## bare W(110) surface relative to amorphous SiO2 with 4.1 OH nm⁻², initial uptake of trimethylaluminium after the inhibitor bis(dimethylamino)dimethylsilane (100 Pa; a full layer wherever it stays), gas-phase precursor at a pressure of 10 Pa
transition-state theory on rev-vdW-DF2//r²SCAN+rVV10 (no better than guessing on published processes) results
remark: this method missed its lab check on sticking probabilities; first steps on ideal surfaces, not a film's selectivity; one patch of a glass that a learned potential made; the limits are for a further step that takes 1 s or no time; the slab has a lower form; this approach missed its lab check on selectivity; uptake on SiO2 is rough; uptake on W(110) is rough
lower bound on the base-10 logarithm of the uptake rate on W(110) relative to SiO2 at 150 °C: -1.3
lower bound on the base-10 logarithm of the uptake rate on W(110) relative to SiO2 at 250 °C: -1.1
upper bound of log_10(r_W(110)/r_SiO2), r = uptake rate, at 150 °C: 8.4
upper bound of log_10(r_W(110)/r_SiO2), r = uptake rate, at 250 °C: 7.2